Crystal  Case  Functional  Remark  Result
one Re atom on free-standing monolayer 1H-MoTe2 with O in place of one Te of the upper face  at the transition state for passing through  r²SCAN+rVV10  -  z coordinate relative to the sheet's mid-plane -1.34 Å; q_Bader(Re) 0.08 e; Re magnetic moment (Hirshfeld) 0.21 μ_B; M_tot 1 μ_B; shortest Re–Mo interatomic distance 2.18 Å; shortest Re–Te interatomic distance 2.56 Å
single chlorine atom on an unsupported h-BN monolayer missing one nitrogen atom  from-below landing site, relaxed defect with distinguishable upper and lower sides  r²SCAN+rVV10  -  signed height above the sheet's mid-plane -2.20 Å; q_Bader(Cl) -0.74 e; atomic magnetic moment of Cl, integrated over the PAW sphere 0.00 μ_B; nearest-neighbor distance from guest Cl to sheet B 1.81 Å; max. atomic displacement (sheet) 1.11 Å; net spin magnetisation 0.00 μ_B
one Hf atom on free-standing monolayer 1H-WSe2 with two neighbouring Se vacancies in the upper face  where it lands from below  r²SCAN+rVV10  this method missed its lab check  z coordinate relative to the sheet's mid-plane -2.41 Å
Re single atom on free-standing 1L h-BN with a 5-7-7-5 Stone-Wales defect  adsorption geometry, approach from the underside  r²SCAN+rVV10  this method missed its lab check  z coordinate relative to the sheet's mid-plane -1.44 Å
one V atom on suspended single-layer h-BN with a 21.8° tilt GB made of 5-7 rings, N-N bonded  at the energy maximum along the penetration reaction coordinate  r²SCAN+rVV10  -  z coordinate relative to the sheet's mid-plane 2.19 Å; q_Bader(V) 0.35 e; V magnetic moment (Hirshfeld) 4.22 μ_B; M_tot 5 μ_B; shortest V–N interatomic distance 2.12 Å; deformation energy, E_def, of the 2D sheet 0.91 eV
one H atom interacting with a free-standing 1H-MoS2 monolayer containing one V_S on its top face  deposited from below, where it comes to rest  r²SCAN+rVV10  -  signed height above the sheet's mid-plane -2.81 Å; q_Bader(H) 0.03 e; atomic magnetic moment of H, integrated over the PAW sphere 0.00 μ_B; nearest-neighbor distance from guest H to sheet S 1.36 Å; max. atomic displacement (sheet) 0.17 Å; net spin magnetisation 1 μ_B
Hf single atom on free-standing 1L h-BN with a 5-7-7-5 Stone-Wales defect  adsorption geometry, approach from the underside  r²SCAN+rVV10  this method missed its lab check; the atom heals the defect  z coordinate relative to the sheet's mid-plane -2.04 Å
one Nb atom on free-standing monolayer 1H-MoSe2 with O in place of one Se of the upper face  where it lands from below  r²SCAN+rVV10  this method missed its lab check  z coordinate relative to the sheet's mid-plane -3.09 Å
one Cs atom on a free-standing trigonal-prismatic (1H) WSe2 monolayer missing two adjacent Se atoms from its upper face  at the energy maximum along the penetration reaction coordinate  r²SCAN+rVV10  -  z coordinate relative to the sheet's mid-plane -1.36 Å; q_Bader(Cs) 0.57 e; Cs magnetic moment (Hirshfeld) 0.01 μ_B; M_tot 1 μ_B; shortest Cs–Se interatomic distance 2.72 Å; shortest Cs–W interatomic distance 2.73 Å